## amorphous Ga2O3, O atom (bonded to 3 Ga; 3.31 Å from the defect) at interstitial H (charge -1; as a hydroxyl; nearest metals Ga at 2.3 Å, Ga at 2.3 Å, Ga at 2.4 Å, Ga at 2.5 Å and Ga at 2.9 Å)
r²SCAN results
remark: such values missed their lab check; a learned potential made the glass; metals trap two of the electrons; includes a lasting rearrangement of the glass
quadrupole coupling C_Q of ¹⁷O: 4.40 MHz
field-gradient asymmetry η: 0.55

## amorphous ternary oxide containing indium and zinc in a mole ratio of 2 to 1, O atom (bonded to 4 In; 3.78 Å from the defect) (the lower in coupling of 2 such) at interstitial H (charge -1; as a hydroxyl; nearest metals In at 2.4 Å, In at 2.7 Å, In at 2.7 Å, In at 2.8 Å and Zn at 2.8 Å)
LAK on r2SCAN geometries results
remark: such values missed their lab check; a learned potential made the glass; the structure isn't a minimum in HSE06; it may ionize in a larger cell; metals trap two of the electrons, and in HSE06 such forms are almost never as stable as charge +1
quadrupole coupling C_Q of ¹⁷O: -1.41 MHz

## amorphous In-Ga-Zn-O (In:Ga:Zn = 1:1:4), O atom (bonded to 3 In and 1 Ga; to 2 In and 1 Ga without the defect; 2.43 Å from the defect) at an O vacancy (charge +2; the missing O was bonded to 1 Ga and 3 Zn; nearest metals Ga at 1.8 Å, Zn at 2.0 Å, Zn at 2.3 Å, Zn at 2.5 Å and Ga at 2.9 Å)
r²SCAN results
remark: such values missed their lab check; a learned potential made the glass
quadrupole coupling C_Q of ¹⁷O: -4.53 MHz
field-gradient asymmetry η: 0.62

## amorphous ternary oxide containing gallium and zinc in a mole ratio of 5 to 1, O atom (bonded to 2 Ga and 1 Zn at 1.78 to 2.11 Å), non-defective cell, melt-quench realization 4
LAK on r2SCAN geometries results
remark: such values missed their lab check; a learned potential made the glass
quadrupole coupling C_Q of ¹⁷O: -4.42 MHz

## amorphous In-Ga-Zn-O (In:Ga:Zn = 3:1:1), O atom (bonded to 2 In and 2 Zn; 3.93 Å from the defect) at an O vacancy with one H 2.9 Å away (charge -1; as H on metal; the missing O was bonded to 2 In, 1 Ga and 1 Zn; the metals nearest to the vacant site are In at 1.4 Å, Ga at 1.7 Å, In at 2.5 Å, Zn at 2.5 Å and In at 3.6 Å)
HSE06 on r2SCAN geometries results
remark: such values missed their lab check; a learned potential made the glass; metals trap two of the electrons, and in HSE06 such forms are almost never as stable as charge +1
quadrupole coupling C_Q of ¹⁷O: -2.41 MHz

## amorphous In-Ga oxide (In:Ga = 1:1), O atom (bonded to 1 In and 2 Ga; 2.30 Å from the defect) at an O vacancy holding one H (charge -1; as H on metal; the missing O was bonded to 2 In and 2 Ga; nearest metals Ga at 1.9 Å, In at 2.1 Å, In at 2.2 Å, Ga at 2.3 Å and Ga at 3.6 Å)
r²SCAN results
remark: such values missed their lab check; a learned potential made the glass; metals trap two of the electrons, and in HSE06 such forms are almost never as stable as charge +1
quadrupole coupling C_Q of ¹⁷O: 5.11 MHz
field-gradient asymmetry η: 0.22

## amorphous In-Ga-Zn-O (In:Ga:Zn = 2:1:3), O atom (bonded to 3 In and 1 Zn; 3.28 Å from the defect) at interstitial H (charge +1; as a hydroxyl; nearest metals Zn at 2.4 Å, Zn at 2.4 Å, In at 2.5 Å, In at 2.6 Å and In at 2.7 Å)
HSE06 on r2SCAN geometries results
remark: such values missed their lab check; a learned potential made the glass
quadrupole coupling C_Q of ¹⁷O: 1.11 MHz

## amorphous In-Ga-Zn-O (In:Ga:Zn = 1:2:1), O atom (bonded to 2 In and 1 Ga; 2.50 Å from the defect) at interstitial H (charge +1; as a hydroxyl; nearest metals Zn at 2.3 Å, In at 2.4 Å, Ga at 2.6 Å, In at 2.6 Å and Ga at 2.8 Å)
r²SCAN results
remark: such values missed their lab check; a learned potential made the glass
quadrupole coupling C_Q of ¹⁷O: 5.71 MHz
field-gradient asymmetry η: 0.29

## amorphous In-Ga-Zn-O (In:Ga:Zn = 1:1:2), O atom (bonded to 2 In and 2 Zn; 2.97 Å from the defect) at an O vacancy holding one H (charge -1; as H on metal; the missing O was bonded to 1 In, 1 Ga and 2 Zn; nearest metals In at 1.7 Å, Zn at 2.1 Å, Zn at 2.2 Å, Ga at 2.6 Å and Ga at 3.5 Å)
LAK on r2SCAN geometries results
remark: such values missed their lab check; a learned potential made the glass; metals trap two of the electrons, and in HSE06 such forms are almost never as stable as charge +1
quadrupole coupling C_Q of ¹⁷O: 1.91 MHz

## amorphous In-Ga-Zn oxide (In:Ga:Zn = 3:2:1), O atom (bonded to 3 In and 1 Ga at 1.92 to 2.37 Å), defect-free, quenched sample 3
LAK on r2SCAN geometries results
remark: such values missed their lab check; a learned potential made the glass; the sign means little, as η is near 1
quadrupole coupling C_Q of ¹⁷O: -1.85 MHz

## amorphous In-Ga-Zn-O (In:Ga:Zn = 1:3:2), O atom (bonded to 1 In, 1 Ga and 1 Zn; 2.68 Å from the defect) at an O vacancy (charge +2; the missing O was bonded to 2 In, 1 Ga and 1 Zn; nearest metals Zn at 2.2 Å, In at 2.3 Å, In at 2.3 Å, Ga at 2.9 Å and Ga at 3.2 Å)
HSE06 on r2SCAN geometries results
remark: such values missed their lab check; a learned potential made the glass
quadrupole coupling C_Q of ¹⁷O: 5.17 MHz

## amorphous InGaZnO4, O atom (bonded to 1 In, 1 Ga and 1 Zn; 3.56 Å from the defect) at an O vacancy holding one H (charge -1; as H on metal; the missing O was bonded to 2 Ga and 1 Zn; nearest metals Ga at 1.4 Å, Zn at 1.9 Å, Ga at 2.3 Å, Ga at 3.0 Å and Zn at 3.4 Å)
HSE06 on r2SCAN geometries results
remark: such values missed their lab check; a learned potential made the glass; it may ionize in a larger cell; metals trap two of the electrons, and in HSE06 such forms are almost never as stable as charge +1
quadrupole coupling C_Q of ¹⁷O: 5.51 MHz

## amorphous In-Ga-Zn-O (In:Ga:Zn = 1:4:1), O atom (bonded to 2 In, 1 Ga and 1 Zn at 2.00 to 2.13 Å), non-defective cell, melt-quench realization 8
r2SCAN with semicore states results
remark: such values missed their lab check; a learned potential made the glass
quadrupole coupling C_Q of ¹⁷O: 1.63 MHz

## amorphous ternary oxide containing indium and zinc in a mole ratio of 5 to 1, O atom (bonded to 3 In and 1 Zn; 3.84 Å from the defect) at interstitial H (charge -1; as H on metal; nearest metals In at 1.8 Å, In at 1.9 Å, In at 2.1 Å, Zn at 3.1 Å and In at 3.4 Å)
HSE06 on r2SCAN geometries results
remark: such values missed their lab check; a learned potential made the glass; the structure isn't a minimum in HSE06; usually not the lowest form at this charge; the sign means little, as η is near 1
quadrupole coupling C_Q of ¹⁷O: -2.05 MHz

## amorphous In-Ga oxide (In:Ga = 1:5), O atom (bonded to 3 Ga; 2.81 Å from the defect) at an O vacancy holding two H (charge +2; as one H on metal and a hydroxyl; the missing O was bonded to 3 Ga; nearest metals Ga at 1.9 Å, Ga at 1.9 Å, Ga at 3.1 Å, Ga at 3.8 Å and Ga at 3.9 Å)
r²SCAN results
remark: such values missed their lab check; a learned potential made the glass
quadrupole coupling C_Q of ¹⁷O: 6.10 MHz
field-gradient asymmetry η: 0.32

## amorphous In-Ga-Zn-O (In:Ga:Zn = 2:3:1), O atom (bonded to 1 In and 2 Ga; 3.22 Å from the defect) at an O vacancy (charge 0; the missing O was bonded to 2 Ga and 1 Zn; nearest metals Ga at 0.9 Å, Ga at 2.0 Å, Zn at 2.2 Å, Zn at 2.9 Å and Ga at 3.2 Å)
LAK on r2SCAN geometries results
remark: such values missed their lab check; a learned potential made the glass; includes a lasting rearrangement of the glass
quadrupole coupling C_Q of ¹⁷O: 4.80 MHz